Q: What does ωB97X-D3(BJ) give for gaseous Rh(acac)(C2H4)2⁻ (doublet, anion of: (acetylacetonato)bis(ethylene)rhodium)?
A: The largest C2H4-Rh-O angle is 113 degrees and the O-Rh-O angle is 85 degrees.